Calculated properties

Cu6SnWSe8 (F-43m) by r²SCAN → average longitudinal optical (LO) phonon energy 22 meV
zinc-blende GaSb by r2SCAN+rVV10 and r2SCAN → average longitudinal optical (LO) phonon energy 29 meV
Ag2AlBS4 (I-4) by r²SCAN → average longitudinal optical (LO) phonon energy 43 meV
LiYF<sub>4</sub> (I4<sub>1</sub>/a) by r²SCAN → average longitudinal optical (LO) phonon energy 58 meV